Calculated properties

| crystal | space group | case | theory | remark | pressure coefficient of the (+2/+1) transition level relative to the valence band maximum [meV/GPa] | pressure coefficient of E_C − ε(+2/+1) [meV/GPa] |
|---|---|---|---|---|---|---|
| rhombohedral LaAlO3 | R-3c | vanadium (V, which isn't a vacancy) on Al's site, in its lowest form at each charge | DD-r²SCAN | rough, as the host's stress is far from linear; not checked against measurements | 7 | -16 |